Simulation summary

| formula | symmetry | system | theory | remark | calculated bandgap [eV] |
|---|---|---|---|---|---|
| rhombohedral In$_{3}$Al$_{2}$AsSb$_{4}$ | No. 160 | -1% biaxial strain parallel to (0001) | r2SCAN+D4 | doubtful: so small a gap may close between the k-points | 0.03 |
| tetragonal La-Ti-Zn compound LaTi$_{2}$Zn$_{4}$ | No. 139 | - | hybrid DFT (HSE06) | - | 0.00 |
| trigonal WMo$_{3}$Se$_{7}$Te | No. 156 | under 4.5 GPa | r2SCAN+rVV10 | - | 0.57 |
| tetragonal niobium nickel germanide (NbNiGe) | No. 139 | - | r2SCAN+rVV10 | - | 0.00 |